First-principles data

a regular Si-Si bond with added F near the interface of SiO2 on relaxed Si0.25Ge0.75(001) (0.7 Å into the Si0.25Ge0.75 from interface 2) was studied in TASK (remark: one site in one model; one charge is only metastable; the passivant doesn't stay bonded at the defect; the defect moves or rebonds away from this site; the same calculation in HSE06 missed its lab check), where its thermodynamic charge-state transition energy (+1/-1) from the valence band top of Si0.25Ge0.75 equals -0.08 eV and its thermodynamic charge-state transition energy (0/-1) from the valence band top of Si0.25Ge0.75 equals -0.26 eV.